{"compound": "HoRe2", "space_group": "P63/mmc", "method": "r²SCAN", "mean force-constant self-term for Ho [N/m]": 159, "mean force-constant self-term for Re [N/m]": 198}
{"compound": "Sr2Bi2O2S3", "space_group": "C2/m", "method": "r²SCAN", "mean force-constant self-term for Sr [N/m]": 94, "mean force-constant self-term for Bi [N/m]": 166, "mean force-constant self-term for O [N/m]": 157, "mean force-constant self-term for S [N/m]": 66}
{"compound": "Fe13Ge3", "space_group": "Pm-3m", "method": "r²SCAN", "mean force-constant self-term for Fe [N/m]": 158, "mean force-constant self-term for Ge [N/m]": 132}
{"compound": "ZnAl2TeSe3", "space_group": "P1", "method": "r²SCAN+rVV10", "mean force-constant self-term for Zn [N/m]": 92, "mean force-constant self-term for Al [N/m]": 165, "mean force-constant self-term for Te [N/m]": 132, "mean force-constant self-term for Se [N/m]": 133}
{"compound": "ZrIn3", "space_group": "I4/mmm", "method": "r²SCAN", "mean force-constant self-term for Zr [N/m]": 126, "mean force-constant self-term for In [N/m]": 87}
{"compound": "CeVO3", "space_group": "P21/c", "method": "r²SCAN+U", "mean force-constant self-term for Ce [N/m]": 175, "mean force-constant self-term for V [N/m]": 319, "mean force-constant self-term for O [N/m]": 171}
{"compound": "Ta2Ru3Sn2", "space_group": "R3m", "method": "r²SCAN", "mean force-constant self-term for Ta [N/m]": 207, "mean force-constant self-term for Ru [N/m]": 236, "mean force-constant self-term for Sn [N/m]": 206}
{"compound": "LaV3O9", "space_group": "C2221", "method": "r²SCAN", "mean force-constant self-term for La [N/m]": 146, "mean force-constant self-term for V [N/m]": 782, "mean force-constant self-term for O [N/m]": 251}